{"compound": "CeTlNaF6", "space_group": "P-31c", "method": "r2SCAN", "ab-plane hole mass [m_e]": 15, "hole effective mass along c [m_e]": 3.2}
{"compound": "Ni2TlS3", "space_group": "P-3m1", "method": "r2SCAN", "n-type DOS effective mass [m_e]": 1.8, "effective conduction band density of states (300 K) [per cm³]": 6e+19, "energy offset of the second conduction band from the first [eV]": 0.22, "effective mass of a hole (m*h) [m_e]": 0.49, "density-of-states mass md* for holes [m_e]": 1.7, "valence-band effective DOS at 300 K [per cm³]": 5.8e+19}
{"compound": "Al12WMg16", "space_group": "R3m", "method": "r2SCAN", "5d-projected local density of states at the Fermi level per eV per tungsten atom": 1.73, "3p-projected local density of states at the Fermi level per eV per aluminum atom": 0.31}
{"compound": "Ga3Ag2Y2", "space_group": "Cmcm", "method": "r2SCAN", "CIELAB lightness": 75, "colour parameter a*": -1, "CIE 1976 b* coordinate": 3, "metric chroma C*ab": 3}
{"compound": "Mn8Zr3Si", "space_group": "Cm", "method": "r2SCAN", "4d-projected local density of states at the Fermi level per eV per zirconium atom": 0.54, "3d-projected local density of states at the Fermi level per eV per manganese atom": 0.44, "3p-projected local density of states at the Fermi level per eV per silicon atom": 0.13}
{"compound": "Al2La3Ge2", "space_group": "Immm", "method": "r2SCAN", "magnetization M [μB/atom]": 0.00}
{"compound": "Pd7Ba2", "space_group": "R-3m", "method": "r2SCAN", "volume-normalized absorption cross section of a small nanosphere in water (400–700 nm) [μm²/μm³]": 17, "volume-normalized absorption cross section of a small nanosphere in water (700–1350 nm) [μm²/μm³]": 5.5}
{"compound": "Ge4SiSe6", "space_group": "Cc", "method": "r2SCAN+rVV10 shifted to the HSE06 gap", "refractive index for 589 nm light polarised parallel to the b-axis": 3.52, "refractive index (589 nm, 62° from c)": 3.54, "real part of the refractive index at 589 nm with the electric field 27° off the a axis": 4.52}